According to GFN1-xTB (tight binding), monoclinic SnSi₃GeC₃ (Cm) (remark: doubtful: the cell and its end members may not have kept one structure) has an energy of mixing from SnSi3Ge4 and SnSi3C4 in the Cm structure of 20.93 meV/atom.